Calculations on LuMn6Sn6 (P6/mmm, #191) with r²SCAN yield a net moment of 0.0 μB/atom.